Relaxed structures from a DFT study of these cases:
- interstitial B in Mo3Si (Pm-3n)
- a neutral Mo vacancy in Mo3Si (Pm-3n)
- B trapped at a vacancy of Mo in Mo3Si (Pm-3n)
- a neutral Si vacancy in Mo3Si (Pm-3n)
- B trapped at a vacancy of Si in Mo3Si (Pm-3n)
- B migration by the interstitial mechanism in Mo3Si (Pm-3n)

They can include metastable forms, forms that only their symmetry keeps from distorting, and reference structures, such as a clean host or a free molecule. Many lattices were held, and may come from another functional. Learned potentials proposed many of the starting structures, and made any amorphous part.

A supercell (1 B, 96 Mo and 32 Si atoms), relaxed in r2SCAN:
129
Lattice="9.778 0 9.778 0 9.778 9.778 0 -9.778 9.778" pbc="T T T"
Mo 1.18 -0.034 2.464
Si -0.001 -4.895 4.893
Mo 2.438 -1.231 4.889
Mo 2.406 1.201 4.978
Mo 1.222 -4.893 7.341
Si 2.447 -2.451 7.336
Mo 1.225 -0.016 7.344
Mo 3.671 -0.006 7.34
Mo 6.109 0.003 7.325
Mo 1.225 4.905 7.345
Si 2.455 2.445 7.364
Mo 4.891 -2.446 8.549
Mo 4.888 2.445 8.541
Mo 0.001 -7.333 8.562
Mo 0 -2.46 8.559
Mo 0.043 2.444 8.562
Mo 0 7.348 8.559
Si 0.003 -9.765 9.787
Mo 2.487 -6.114 9.792
Si 0.003 -4.902 9.787
Mo 2.447 -3.676 9.782
Mo 2.453 -1.236 9.784
Mo 7.328 -1.218 9.773
Si 0.038 -0.016 9.78
Si 4.885 -0.008 9.775
Mo 2.455 1.217 9.778
Mo 7.319 1.219 9.767
Mo 2.455 3.672 9.778
Si 0.038 4.905 9.781
Mo 2.453 6.125 9.784
Mo 0.001 -2.451 11.001
Mo 4.888 -2.473 11
Mo 0.024 2.445 10.999
Mo 4.878 2.445 10.985
Mo 0.001 7.34 11.001
B 3.466 -7.336 11.53
Mo 3.639 -5.014 12.21
Mo 1.18 -4.854 12.243
Mo 6.123 -4.895 12.214
Si 2.455 -2.474 12.222
Si 7.329 -2.455 12.219
Mo 1.229 -0.009 12.226
Mo 3.659 -0.013 12.218
Mo 6.09 -0.013 12.218
Mo 8.521 -0.013 12.226
Si 2.446 2.445 12.217
Si 7.271 2.445 12.199
Mo 1.229 4.898 12.226
Mo 3.659 4.902 12.218
Mo 6.09 4.902 12.218
Si 2.455 7.363 12.222
Si 1.977 -7.332 12.584
Mo 4.88 -7.333 13.399
Mo 4.878 -2.476 13.439
Mo 9.772 -2.454 13.448
Mo 4.876 2.445 13.424
Mo 4.878 7.365 13.439
Mo 0.018 2.445 13.451
Mo 9.575 2.444 13.508
Si 4.876 -9.759 14.656
Mo 7.332 -6.11 14.666
Si 4.876 -4.908 14.656
Mo 2.438 -3.658 14.667
Mo 7.328 -3.671 14.666
Mo 2.442 -1.22 14.666
Mo 7.322 -1.229 14.663
Si -0.001 0.006 14.671
Si 4.873 -0.019 14.658
Si 9.751 -0.011 14.678
Mo 2.443 1.222 14.666
Mo 7.289 1.214 14.67
Mo 2.443 3.667 14.667
Mo 7.289 3.675 14.67
Si 4.873 4.908 14.658
Si 9.751 4.9 14.678
Mo 2.442 6.109 14.666
Mo 7.322 6.118 14.663
Mo 2.406 -6.09 14.756
Mo 4.875 2.445 15.843
Mo 4.886 -7.333 15.867
Mo 4.889 -2.455 15.886
Mo 9.777 -2.453 15.891
Mo 0.005 2.445 15.893
Mo 9.754 2.444 15.924
Mo 4.889 7.344 15.886
Si 7.33 -7.333 17.106
Mo 3.671 -4.883 17.118
Mo 6.109 -4.891 17.103
Mo 8.556 -4.894 17.113
Si 7.334 -2.454 17.106
Si 2.447 -2.438 17.114
Mo 1.222 0.003 17.118
Mo 3.667 0.002 17.109
Mo 6.118 -0.008 17.093
Mo 8.563 -0.014 17.1
Si 2.446 2.445 17.116
Si 7.352 2.445 17.098
Mo 3.666 4.887 17.109
Mo 6.118 4.897 17.093
Mo 8.563 4.903 17.1
Si 7.334 7.343 17.106
Mo 4.945 2.445 18.233
Mo 4.891 -2.442 18.327
Mo 7.319 -6.108 19.545
Mo 7.351 -1.228 19.545
Si 4.939 -0.014 19.529
Mo 7.44 1.2 19.513
Mo 7.439 3.689 19.514
Si 4.938 4.904 19.529
Mo 7.352 6.117 19.545
Si 4.885 -4.88 19.553
Mo 7.328 -3.671 19.551
Mo 2.447 -1.213 19.56
Mo 2.487 1.225 19.569
Mo 5.278 2.447 20.601
Mo 9.699 -7.333 20.78
Mo 4.888 -2.416 20.778
Mo 8.521 -4.876 22.005
Si 7.329 -2.433 21.997
Mo 6.123 0.007 21.992
Mo 8.566 -0.009 21.995
Mo 3.64 0.124 21.988
Si 7.414 2.444 22.043
Mo 8.566 4.898 21.995
Mo 9.772 -2.435 23.226
Mo 7.328 -1.218 24.444
Mo 7.332 1.222 24.444
Mo 9.777 -2.436 25.669
Mo 8.556 0.006 26.891

A supercell (1 B, 96 Mo and 32 Si atoms), relaxed in r2SCAN:
129
Lattice="9.778 0 9.778 0 9.778 9.778 0 -9.778 9.778" pbc="T T T"
Mo 1.227 0.014 2.441
Mo 2.441 -1.217 4.888
Si 0.003 0 4.887
Si 4.878 0.012 4.889
Mo 2.438 1.231 4.895
Mo 0.003 -2.448 6.113
Mo 0.005 2.432 6.127
Mo 1.231 -4.898 7.286
Si 2.441 -2.466 7.348
Mo 1.228 -0.012 7.339
Mo 3.666 -0.005 7.338
Mo 6.108 0.006 7.34
Si 2.448 2.439 7.349
Mo 1.232 4.894 7.367
Mo 0.022 -7.344 8.529
Mo 0.002 -2.46 8.567
Mo 4.877 -2.449 8.55
Mo 0.003 2.44 8.565
Mo 4.896 2.44 8.553
Mo 2.65 -6.248 9.417
Si 0.002 -9.76 9.779
Si 0.006 -4.873 9.762
Mo 2.432 -3.723 9.811
Mo 2.431 -1.247 9.784
Mo 7.329 -1.22 9.78
Si 0.006 -0.007 9.78
Si 4.886 -0.007 9.779
Mo 2.447 1.208 9.781
Mo 7.349 1.229 9.781
Mo 2.446 3.654 9.782
Si 4.893 4.883 9.776
Mo 2.447 6.099 9.787
Mo 0.081 -7.252 10.999
B 1.705 -5.631 11.001
Mo 4.877 -2.456 10.999
Mo 4.898 2.441 10.992
Si 2.46 -7.328 12.236
Mo 3.61 -4.901 12.189
Mo 6.086 -4.902 12.214
Si 2.443 -2.416 12.243
Si 7.326 -2.447 12.22
Mo 1.215 0.005 12.224
Mo 3.668 -0.007 12.217
Mo 6.113 -0.004 12.219
Mo 8.562 0.017 12.217
Si 2.444 2.442 12.207
Si 7.351 2.447 12.219
Mo 1.209 4.891 12.217
Mo 3.653 4.892 12.211
Mo 6.083 4.889 12.219
Si 2.438 7.338 12.222
Mo 1.085 -4.682 12.581
Mo 4.873 -7.33 13.431
Mo 4.884 -2.456 13.448
Mo 9.773 -2.437 13.445
Mo 4.894 2.437 13.425
Mo 4.879 7.345 13.443
Mo 9.767 2.468 13.469
Mo 2.45 1.22 14.627
Mo 2.449 3.677 14.631
Si 4.888 4.894 14.638
Mo 2.44 6.125 14.644
Mo 2.435 -6.102 14.713
Mo 7.321 -6.105 14.659
Si 4.867 -4.892 14.651
Mo 7.328 -3.666 14.661
Mo 2.457 -3.639 14.748
Mo 2.446 -1.214 14.675
Mo 7.338 -1.225 14.659
Si 4.897 -0.009 14.655
Mo 7.341 1.221 14.656
Mo 7.319 3.668 14.67
Mo 7.31 6.127 14.681
Si 9.708 4.894 14.818
Mo 4.885 -7.33 15.886
Mo 4.9 -2.453 15.89
Mo 4.91 2.432 15.86
Mo 4.88 7.345 15.886
Si 2.449 2.376 16.958
Mo 3.694 4.902 17.028
Si 7.333 -7.33 17.111
Mo 3.68 -4.893 17.132
Mo 6.116 -4.891 17.111
Mo 8.563 -4.894 17.104
Si 7.345 -2.455 17.109
Si 2.449 -2.444 17.138
Mo 1.223 -0.013 17.106
Mo 3.682 -0.023 17.095
Mo 6.128 -0.02 17.095
Mo 8.566 -0.011 17.11
Si 7.36 2.437 17.098
Mo 6.119 4.891 17.102
Mo 8.553 4.895 17.149
Si 7.324 7.343 17.121
Mo 4.9 -2.454 18.334
Mo 4.969 2.403 18.29
Mo 9.77 7.339 18.352
Si 4.911 -0.021 19.543
Mo 2.483 1.157 19.505
Si 4.917 4.888 19.533
Mo 7.347 -6.106 19.557
Mo 7.336 -3.669 19.563
Mo 2.444 -1.249 19.557
Mo 7.338 -1.228 19.556
Mo 7.352 1.213 19.554
Mo 7.337 3.66 19.552
Si 9.775 4.889 19.57
Mo 7.325 6.113 19.559
Mo 4.912 2.418 20.748
Mo 4.887 -2.446 20.777
Mo 9.751 -2.421 20.806
Mo 9.776 2.443 20.777
Mo 9.774 7.343 20.784
Mo 8.49 -4.85 22.049
Si 7.312 -2.422 22.011
Mo 3.664 0.003 21.991
Mo 6.105 0.005 21.998
Mo 8.545 0.019 22
Si 7.325 2.451 21.996
Mo 8.541 4.892 21.995
Mo 9.772 2.448 23.211
Mo 9.735 -2.364 23.264
Mo 7.321 1.233 24.444
Si 9.772 4.893 24.427
Mo 7.313 -1.205 24.46
Si 9.77 0.027 24.456
Mo 9.764 2.45 25.649
Mo 9.764 -2.423 25.694
Mo 8.553 0.008 26.898

A supercell (1 B, 95 Mo and 32 Si atoms), relaxed in r2SCAN:
128
Lattice="9.778 0 9.778 0 9.778 9.778 0 -9.778 9.778" pbc="T T T"
B 1.226 0.609 3.08
Mo 0.018 2.478 3.692
Mo 2.417 -1.223 4.868
Si 0.01 -0.007 4.888
Si 4.847 0.006 4.858
Mo 2.426 1.251 4.932
Mo 0 -2.449 6.116
Mo 0.001 2.463 6.136
Mo 1.222 -4.888 7.334
Si 2.44 -2.438 7.326
Mo 1.223 0.001 7.346
Mo 3.668 0.003 7.344
Mo 6.114 0.001 7.331
Mo 1.222 4.893 7.338
Si 2.448 2.456 7.357
Mo 0.011 -7.335 8.549
Mo 0.003 7.328 8.546
Mo 4.888 -2.439 8.556
Mo 4.9 2.441 8.564
Mo 2.443 -6.105 9.774
Si 0.004 -4.896 9.786
Si 4.886 -4.891 9.778
Mo 2.445 -3.665 9.78
Mo 2.449 -1.22 9.781
Mo 7.358 -1.227 9.781
Si 4.916 0.001 9.799
Mo 2.453 1.217 9.784
Mo 7.368 1.219 9.786
Mo 2.449 3.663 9.784
Si -0.001 4.883 9.779
Si 4.891 4.89 9.78
Mo 2.441 6.1 9.772
Mo 0.023 -7.353 10.998
Mo 4.901 -2.442 11.001
Mo 4.911 2.443 11.006
Si 2.43 -7.344 12.217
Mo 1.222 -4.881 12.225
Mo 3.664 -4.882 12.223
Mo 6.108 -4.89 12.223
Si 2.45 -2.431 12.221
Si 7.352 -2.427 12.221
Mo 1.223 0 12.223
Mo 3.712 0 12.22
Mo 6.235 -0.002 12.226
Mo 8.842 -0.009 12.212
Si 2.454 2.434 12.223
Si 7.374 2.414 12.228
Mo 1.216 4.873 12.222
Mo 3.664 4.891 12.222
Mo 6.111 4.885 12.223
Si 2.4 7.339 12.201
Mo 4.859 -7.335 13.448
Mo 9.769 -2.486 13.44
Mo 4.904 -2.444 13.442
Mo 4.908 2.446 13.444
Mo 4.854 7.343 13.443
Si 4.913 0.001 14.642
Mo 2.443 -6.084 14.686
Mo 7.329 -6.112 14.664
Si 4.891 -4.888 14.668
Mo 2.449 -3.654 14.665
Mo 7.337 -3.675 14.667
Mo 2.451 -1.217 14.658
Mo 7.36 -1.224 14.663
Mo 2.451 1.22 14.66
Mo 7.361 1.225 14.668
Mo 2.448 3.663 14.664
Mo 7.333 3.677 14.673
Si -0.001 4.877 14.67
Si 4.885 4.894 14.666
Mo 2.434 6.104 14.667
Mo 7.323 6.115 14.665
Mo 4.889 -7.329 15.897
Mo 4.895 -2.44 15.886
Mo 4.894 2.441 15.885
Mo 4.876 7.342 15.887
Si 7.337 -7.334 17.117
Mo 3.668 -4.886 17.115
Mo 6.114 -4.887 17.116
Mo 8.555 -4.891 17.117
Si 2.443 -2.443 17.105
Si 7.336 -2.446 17.111
Mo 1.229 0 17.095
Mo 3.671 0 17.091
Mo 6.116 0.001 17.109
Mo 8.553 0.001 17.121
Si 2.443 2.448 17.099
Si 7.331 2.448 17.115
Mo 3.664 4.893 17.109
Mo 6.109 4.893 17.113
Mo 8.551 4.893 17.114
Si 7.33 7.335 17.112
Mo 4.889 -2.443 18.331
Mo 9.776 -2.441 18.337
Mo 4.885 2.443 18.329
Mo 9.772 2.44 18.349
Mo 2.45 -1.224 19.53
Mo 2.453 1.218 19.513
Mo 7.345 -6.111 19.564
Mo 7.335 -3.67 19.561
Mo 7.319 -1.223 19.559
Si 0.043 -0.021 19.56
Si 4.868 -0.002 19.576
Si 9.77 -0.002 19.573
Mo 7.317 1.219 19.558
Mo 7.327 3.666 19.56
Mo 7.332 6.105 19.557
Mo 4.864 -2.442 20.774
Mo 9.773 -2.441 20.78
Mo 4.86 2.439 20.775
Mo 9.771 2.435 20.784
Mo 9.771 7.308 20.776
Mo 8.551 -4.878 22.003
Si 7.305 -2.425 22.002
Mo 3.375 -0.013 21.992
Mo 5.991 0.003 22
Mo 8.507 -0.002 22
Si 7.305 2.421 22.002
Mo 8.547 4.867 22.001
Mo 9.769 -2.439 23.218
Mo 9.771 2.436 23.221
Mo 7.31 -1.217 24.443
Si 9.766 0 24.433
Mo 7.314 1.22 24.447
Si 9.774 -4.867 24.456
Mo 9.772 -2.436 25.661
Mo 9.773 2.439 25.66
Mo 8.555 -0.001 26.893

A supercell (1 B, 95 Mo and 32 Si atoms), relaxed in r2SCAN:
128
Lattice="9.778 0 9.778 0 9.778 9.778 0 -9.778 9.778" pbc="T T T"
B 1.21 -0.158 1.586
Mo 0.005 -2.449 3.683
Mo -0.001 2.46 3.68
Mo 2.45 -1.222 4.923
Si 0.045 0.005 4.878
Si 4.867 0.001 4.87
Mo 2.45 1.223 4.917
Mo 0.006 -2.447 6.126
Mo 0.004 2.448 6.125
Mo 1.223 -4.888 7.335
Si 2.444 -2.447 7.345
Mo 1.227 0 7.349
Mo 6.11 0 7.334
Si 2.443 2.445 7.343
Mo 1.223 4.887 7.333
Mo 3.667 0 7.353
Mo -0.001 7.316 8.54
Mo 4.894 -2.442 8.56
Mo 4.894 2.442 8.56
Mo 2.435 -6.101 9.774
Si 0.001 -4.889 9.782
Si 4.89 -4.89 9.78
Mo 2.446 -3.663 9.782
Mo 2.449 -1.22 9.785
Mo 7.35 -1.222 9.774
Si 4.904 0 9.801
Mo 2.449 1.219 9.786
Mo 7.35 1.223 9.775
Mo 2.447 3.66 9.782
Si 0 4.887 9.78
Si 4.891 4.888 9.779
Mo 2.437 6.094 9.769
Mo 0.027 -7.366 11.009
Mo 4.903 -2.443 11.002
Mo 4.901 2.444 11.003
Mo 0.039 7.377 11
Mo 1.216 -4.883 12.223
Mo 3.665 -4.89 12.222
Mo 6.11 -4.886 12.222
Si 2.451 -2.437 12.221
Si 7.366 -2.417 12.218
Mo 1.224 0 12.22
Mo 3.708 0 12.223
Mo 6.234 0.001 12.219
Mo 8.824 0.003 12.232
Si 2.45 2.437 12.223
Si 7.359 2.422 12.221
Mo 1.219 4.888 12.223
Mo 3.664 4.892 12.223
Mo 6.108 4.888 12.222
Si 2.42 7.359 12.246
Si 2.42 -7.339 12.253
Mo 4.868 -7.337 13.45
Mo 4.908 -2.443 13.44
Mo 4.904 2.444 13.442
Mo 4.865 7.34 13.449
Si 4.916 0 14.644
Mo 2.441 -6.101 14.677
Mo 7.332 -6.108 14.662
Si 0.001 -4.885 14.667
Si 4.89 -4.891 14.667
Mo 2.449 -3.663 14.661
Mo 7.34 -3.669 14.662
Mo 2.452 -1.219 14.659
Mo 7.363 -1.221 14.662
Mo 2.451 1.221 14.66
Mo 7.361 1.224 14.664
Mo 2.448 3.665 14.664
Mo 7.336 3.671 14.665
Si 0.003 4.888 14.666
Si 4.888 4.892 14.667
Mo 2.441 6.103 14.675
Mo 7.329 6.111 14.662
Mo 4.888 -7.335 15.893
Mo 4.896 -2.441 15.883
Mo 4.893 2.441 15.886
Mo 4.887 7.336 15.894
Si 7.334 -7.331 17.109
Mo 3.667 -4.889 17.111
Mo 6.114 -4.891 17.11
Mo 8.554 -4.885 17.109
Si 2.445 -2.452 17.093
Si 7.335 -2.444 17.109
Mo 1.226 0 17.082
Mo 3.671 0 17.095
Mo 6.114 0 17.113
Mo 8.556 0.001 17.11
Si 2.442 2.444 17.107
Si 7.333 2.445 17.11
Mo 3.666 4.887 17.113
Mo 6.112 4.89 17.11
Mo 8.553 4.885 17.11
Si 7.332 7.331 17.108
Mo 9.776 -7.319 18.324
Mo 4.889 -2.448 18.327
Mo 9.774 -2.442 18.343
Mo 4.883 2.444 18.33
Mo 9.774 2.442 18.342
Mo 2.425 -1.242 19.511
Mo 2.417 1.228 19.544
Mo 7.347 -6.106 19.56
Mo 7.329 -3.667 19.561
Mo 7.313 -1.22 19.553
Si 4.849 -0.001 19.587
Si 9.765 0.001 19.569
Mo 7.312 1.22 19.554
Mo 7.328 3.666 19.56
Mo 7.346 6.107 19.558
Mo 4.855 -2.437 20.773
Mo 9.77 -2.44 20.781
Mo 4.855 2.436 20.775
Mo 9.77 2.441 20.782
Mo 8.55 -4.881 21.998
Si 7.305 -2.425 21.997
Mo 3.365 0.008 22
Mo 5.993 -0.001 21.999
Mo 8.504 0.001 21.999
Si 7.307 2.427 21.997
Mo 8.553 4.885 21.997
Mo 9.771 -2.44 23.216
Mo 9.773 2.443 23.217
Mo 7.316 -1.22 24.438
Si 9.77 0.001 24.418
Mo 7.318 1.222 24.438
Mo 9.771 -2.44 25.656
Mo 9.774 2.44 25.66
Mo 8.545 0 26.854
Si 9.742 0.004 29.243

A supercell (1 B, 96 Mo and 31 Si atoms), relaxed in r2SCAN:
128
Lattice="9.778 0 9.778 0 9.778 9.778 0 -9.778 9.778" pbc="T T T"
Mo 1.213 0 2.401
Mo 2.44 -1.22 4.885
Si 4.888 0 4.889
Mo 2.44 1.221 4.884
Mo 1.221 -4.893 7.335
Si 2.444 -2.445 7.333
Mo 1.221 0 7.331
Mo 3.667 0 7.333
Mo 6.117 0 7.334
Si 2.444 2.445 7.333
Mo 1.221 4.893 7.335
Mo 4.892 -2.442 8.557
Mo 4.892 2.443 8.557
Mo 2.443 -6.117 9.778
Si 4.888 -4.889 9.778
Mo 2.442 -3.67 9.778
Mo 2.445 -1.221 9.778
Mo 7.378 -1.213 9.778
Si 4.912 0 9.778
B 9.777 0.001 9.78
Mo 2.444 1.222 9.778
Mo 7.378 1.213 9.778
Mo 2.443 3.67 9.778
Si 4.888 4.889 9.778
Mo 2.442 6.117 9.778
Mo 4.892 -2.442 10.999
Mo 4.892 2.442 10.999
Si 2.442 -7.335 12.221
Mo 1.221 -4.893 12.22
Mo 3.665 -4.889 12.221
Mo 6.11 -4.889 12.221
Si 2.444 -2.445 12.223
Si 7.333 -2.443 12.221
Mo 1.222 0 12.225
Mo 3.667 0 12.222
Mo 6.116 0 12.222
Mo 8.561 0 12.178
Si 2.444 2.445 12.223
Si 7.333 2.443 12.221
Mo 1.221 4.893 12.22
Mo 3.665 4.889 12.221
Mo 6.11 4.889 12.221
Si 2.441 7.336 12.221
Mo 4.887 -7.335 13.445
Mo 4.888 -2.443 13.445
Mo 9.776 -2.444 13.438
Mo 4.888 2.443 13.445
Mo 9.777 2.444 13.438
Mo 4.887 7.335 13.445
Si 9.776 0 14.642
Mo 2.442 -6.11 14.667
Mo 7.333 -6.11 14.667
Si 4.888 -4.889 14.667
Si 9.776 -4.889 14.667
Mo 2.442 -3.668 14.667
Mo 7.333 -3.668 14.667
Mo 2.44 -1.221 14.671
Mo 7.334 -1.22 14.663
Si 4.888 0 14.667
Mo 2.441 1.221 14.671
Mo 7.335 1.221 14.662
Mo 2.442 3.668 14.667
Mo 7.333 3.668 14.667
Si 4.888 4.889 14.667
Si 9.776 4.889 14.667
Mo 2.442 6.11 14.667
Mo 7.333 6.11 14.667
Mo 4.888 -7.335 15.889
Mo 4.887 -2.443 15.889
Mo 9.776 -2.444 15.887
Mo 4.888 2.443 15.889
Mo 9.776 2.445 15.887
Mo 4.888 7.335 15.889
Si 7.333 -7.335 17.113
Mo 3.665 -4.889 17.113
Mo 6.11 -4.889 17.113
Mo 8.554 -4.893 17.114
Si 2.442 -2.443 17.113
Si 7.331 -2.445 17.111
Mo 3.658 0 17.112
Mo 6.108 0 17.111
Mo 8.554 0 17.109
Si 2.442 2.443 17.113
Si 7.331 2.445 17.111
Mo 3.665 4.889 17.113
Mo 6.11 4.889 17.113
Mo 8.554 4.894 17.114
Si 7.333 7.336 17.113
Mo 1.213 0 17.155
Mo 9.777 -7.377 18.342
Mo 4.883 -2.442 18.335
Mo 9.777 -2.446 18.334
Mo 4.883 2.443 18.335
Mo 9.777 2.446 18.334
Mo 9.777 7.378 18.342
Mo 7.332 -6.117 19.556
Si 9.777 -4.913 19.556
Mo 7.332 -3.67 19.556
Mo 2.398 -1.213 19.556
Mo 7.331 -1.221 19.556
Si 4.863 0 19.556
Si 9.777 0 19.556
Mo 2.397 1.213 19.556
Mo 7.33 1.222 19.556
Mo 7.333 3.67 19.556
Si 9.777 4.913 19.556
Mo 7.332 6.117 19.556
Mo 9.776 -7.377 20.77
Mo 4.883 -2.442 20.777
Mo 9.776 -2.445 20.778
Mo 4.883 2.442 20.777
Mo 9.776 2.446 20.778
Mo 9.776 7.378 20.77
Mo 8.554 -4.893 21.998
Si 7.331 -2.445 22.001
Mo 3.659 0 22
Mo 6.108 0 22
Mo 8.554 0 22.003
Si 7.331 2.445 22.001
Mo 8.554 4.894 21.998
Mo 9.777 -2.444 23.225
Mo 9.777 2.445 23.225
Mo 7.335 -1.22 24.449
Mo 7.335 1.221 24.45
Si 9.776 0 24.469
Mo 9.776 -2.444 25.673
Mo 9.776 2.444 25.673
Mo 8.562 0 26.934
